Computed values

We ran r2SCAN meta-GGA on an O atom (bonded to 2 Ga and 2 Zn; 3.39 Å from the defect) (the higher in coupling of 2 such) at an O vacancy holding one H (charge -1; as H on metal; the missing O was bonded to 2 Ga and 1 Zn; nearest metals Ga at 1.6 Å, Ga at 1.7 Å, Zn at 2.1 Å, Zn at 2.6 Å and Zn at 3.5 Å) in a-GaZnO (Ga:Zn = 1:2) (remark: such values missed their lab check; a learned potential made the glass; metals trap two of the electrons, and in HSE06 such forms are almost never as stable as charge +1) and found that its ¹⁷O quadrupole coupling constant (C_Q) is 2.93 MHz and its electric-field-gradient (EFG) asymmetry η is 0.40.
When the aqueous half-reaction [CeF6]²⁻ + e⁻ ⇌ [CeF6]³⁻ is calculated with LC-ωPBE-D3(BJ)/SMD//B3LYP-D4 with no outer waters and a literature proton hydration energy (remark: the same calculation in ωB97M-V/SMD missed its lab check; the method's mean absolute error on like measurements is 0.44 V), the standard electrode potential vs SHE is -0.09 V.
We ran ωB97M-V//ωB97X-D3(BJ) on gaseous CHF2I (name: difluoroiodomethane) and found that its vertical ionization energy is 10.10 eV and its adiabatic ionization potential is 9.84 eV.
When the gas-phase reaction Al(OiPr)3 + H2S → Al(OiPr)2(SH) + iPrOH is calculated with ωB97M(2)//PBE0-D3(BJ) (remark: not checked against measurements), the enthalpy of reaction at 298 K is 26.1 kJ mol⁻¹.
When the reaction SiCl2OC(CH3)(CHC(CH3)(O))* → SiClOC(CH3)(CHC(CH3)(O))* + Cl* on Ru/Si-terminated CsCl-type RuSi(110) is calculated with optB88-vdW//rev-vdW-DF2 (remark: not checked against measurements), the ΔE of reaction with adsorbates at infinite separation is 0.49 eV.
We ran r2SCAN meta-GGA on interstitial-type H defect near the interface of an orthorhombic Hf0.5Zr0.5O2(100) layer on non-crystalline SiO2 (2.7 Å from interface 2 in a-SiO2, bonded to 1 O for q = +1 and to 1 Si + 1 Zr for q = -1) (remark: one site in one model; one charge is only metastable; the same calculation in HSE06 missed its lab check) and found that its thermodynamic transition level (+1/0) with respect to the valence band maximum of orthorhombic Hf0.5Zr0.5O2 is 5.68 eV.
We ran r2SCAN meta-GGA on Ta diffusing interstitially in cubic titanium nitride in Fm-3m, No. 225 and found that its Bader charge of Ta in the lowest-energy configuration is 2.06 e, its Ta magnetic moment in the lowest-energy configuration is 0.0 Bohr magnetons, its ground-state relaxation volume is 23.5 Å^3 and its d_min(Ta-N) in the lowest-energy configuration is 2.15 angstrom.
We ran r²SCAN+rVV10//rev-vdW-DF2 on the elementary step *MoOCl4 + *SiH3 → *MoOCl3 + *SiH3Cl on the Mo(321) surface (remark: the same calculation in rev-vdW-DF2 missed its lab check; only an estimate, as no saddle converged; further bonds break past the saddle) and found that its reaction barrier referenced to the separately adsorbed reactants is 0.67 eV.